DFT results

The etch step (*O)SiF3 + HF(g) + H2O(g) → *OH + H2O(g) + SiF4(g) (HF breaking the last Si-O back bond, with H2O as the proton's relay; once the site has reacted with 2 HF) on α-cristobalite SiO2(101) with 4.9 × 10¹⁴ NH2 cm⁻² (1.63 nm² surface cell) was studied in HSE06-D3(BJ)//r2SCAN+rVV10 (remark: the surface is metastable, as it has a lower form), where its calculated HOMO–LUMO gap of the thin slab before the step, including surface states equals 6.13 eV, its HOMO level of the slab before the etch step (E_vac = 0) equals -6.96 eV, its LUMO level of the slab before the etch step (E_vac = 0) equals -0.83 eV, its calculated HOMO–LUMO gap of the thin slab after the step (including surface states, any gaseous product removed) equals 5.81 eV, its highest occupied orbital energy ε_HOMO of the slab relative to E_vac (post-step, any volatile product removed) equals -6.48 eV and its vacuum-referenced energy of the slab's lowest unoccupied state after reaction and desorption of any volatile product equals -0.68 eV.